revTPSS run on TeSe in P6_3mc, #186 finished: DOS near EF (about ±0.2 eV) = 0.356 states/eV per atom, ⟨vF⟩ = 3.459 10⁵ m/s